| Compound | Symmetry | Method | Result |
|---|---|---|---|
| Au5Ga2Ge2 | C2/m | r2SCAN | average Bader charge of Au -0.51 e; average Bader charge of Ga 0.72 e; average Bader charge of Ge 0.56 e |
| orthorhombic AgInSn | Ima2 | r2SCAN | average Bader charge of Ag -0.36 e; average Bader charge of In 0.28 e; average Bader charge of Sn 0.08 e |
| triclinic CuSnF6 | P-1 | r2SCAN | average Bader charge of Cu 1.49 e; average Bader charge of Sn 2.86 e; average Bader charge of F -0.72 e |
| cubic Ba2NdIrO6 | Fm-3m | r2SCAN | average Bader charge of Ba 1.59 e; average Bader charge of Nd 2.12 e; average Bader charge of Ir 2.08 e; average Bader charge of O -1.23 e |
| K2NaSnAs2 | Ibam | r2SCAN+rVV10 | average Bader charge of K 0.75 e; average Bader charge of Na 0.79 e; average Bader charge of Sn 0.45 e; average Bader charge of As -1.37 e |
| tetragonal YMg2Sn | P4/mmm | r2SCAN | average Bader charge of Y 1.27 e; average Bader charge of Mg 0.68 e; average Bader charge of Sn -2.62 e |
| rhombohedral La3ScS6 | R-3 | r2SCAN+rVV10 | average Bader charge of La 1.95 e; average Bader charge of Sc 1.90 e; average Bader charge of S -1.29 e |
| orthorhombic Mg2GaPN4 | Pmn21 | r2SCAN | average Bader charge of Mg 1.70 e; average Bader charge of Ga 1.65 e; average Bader charge of P 3.53 e; average Bader charge of N -2.14 e |
| trigonal CrSeBr | P3m1 | r2SCAN+rVV10 | average Bader charge of Cr 1.29 e; average Bader charge of Se -0.72 e; average Bader charge of Br -0.58 e |
| Y3Ag3HfSe8 | R-3m | r2SCAN+rVV10 | average Bader charge of Ag 0.44 e; average Bader charge of Y 1.95 e; average Bader charge of Hf 2.15 e; average Bader charge of Se -1.17 e |
| tetragonal Mn2HfGe4O12 | P4/nbm | r2SCAN+U | average Bader charge of Mn 1.58 e; average Bader charge of Hf 2.81 e; average Bader charge of Ge 2.50 e; average Bader charge of O -1.33 e |
| triclinic HgGa2Te3S | P1 | r2SCAN+rVV10 | average Bader charge of Hg 0.24 e; average Bader charge of Ga 0.84 e; average Bader charge of Te -0.37 e; average Bader charge of S -0.83 e |
| monoclinic LiCe2Br8 | C2/m | r2SCAN+rVV10 | average Bader charge of Li 0.91 e; average Bader charge of Ce 2.02 e; average Bader charge of Br -0.62 e |
| Hf4ZrRu5 | P4/mmm | r2SCAN | average Bader charge of Hf 1.58 e; average Bader charge of Zr 1.56 e; average Bader charge of Ru -1.58 e |
| orthorhombic CsTlAg2Cl4 | I222 | r2SCAN+rVV10 | average Bader charge of Cs 0.85 e; average Bader charge of Tl 0.75 e; average Bader charge of Ag 0.52 e; average Bader charge of Cl -0.66 e |
| monoclinic RbNa2InBr4 | P2/m | r2SCAN+rVV10 | average Bader charge of Rb 0.83 e; average Bader charge of Na 0.88 e; average Bader charge of In 0.70 e; average Bader charge of Br -0.82 e |
| tetragonal Cs2NiBrCl6 | I4/mmm | r2SCAN+U+rVV10 | average Bader charge of Cs 0.89 e; average Bader charge of Ni 1.14 e; average Bader charge of Br 0.26 e; average Bader charge of Cl -0.53 e |
| hexagonal AuGaO2 | P63/mmc | r2SCAN | average Bader charge of Au 0.44 e; average Bader charge of Ga 1.99 e; average Bader charge of O -1.22 e |
| trigonal AgMgPuCl6 | P-31c | r2SCAN+U | average Bader charge of Ag 0.68 e; average Bader charge of Mg 1.74 e; average Bader charge of Pu 2.07 e; average Bader charge of Cl -0.75 e |
| hexagonal Ba2Mg3Cd | P63/mmc | r2SCAN | average Bader charge of Ba 0.95 e; average Bader charge of Mg 0.18 e; average Bader charge of Cd -2.43 e |
| monoclinic TlAlP2O7 | P21/c | r2SCAN | average Bader charge of Tl 0.85 e; average Bader charge of Al 2.63 e; average Bader charge of P 3.90 e; average Bader charge of O -1.61 e |
| orthorhombic La3P2Te | Immm | r2SCAN+rVV10 | average Bader charge of La 1.64 e; average Bader charge of P -1.80 e; average Bader charge of Te -1.32 e |
| monoclinic C5H14N2O7Se2V | P21 | r2SCAN+rVV10 | average Bader charge of N -1.16 e; average Bader charge of H 0.20 e; average Bader charge of V 2.09 e; average Bader charge of C 0.23 e; average Bader charge of O -1.12 e; average Bader charge of Se 2.06 e |
| monoclinic La4InTe2Se | P2/m | r2SCAN+rVV10 | average Bader charge of La 1.50 e; average Bader charge of In -1.72 e; average Bader charge of Te -1.39 e; average Bader charge of Se -1.48 e |